Calculated properties

Sn on Ti's site in amorphous Ti42Si8N50, mean over sites / RPBE on r²SCAN geometries (remark: not checked against measurements; a learned potential made the glass; some hops differ from the host atom's; other atoms move most in some hops; sites were chosen for an easy hop of the host's atom) / relative activation energy for vacancy hopping vs Ti (barrier difference less binding) -1.04 eV
silicon in place of an titanium atom in amorphous Ti42Si8N50, mean value over the sites sampled / DFT (r2SCAN) (remark: not checked against measurements; a learned potential made the glass; some hops differ from the host atom's; other atoms move most in some hops; sites were chosen for an easy hop of the host's atom) / relative activation energy for vacancy hopping vs Ti (barrier difference less binding) -0.07 eV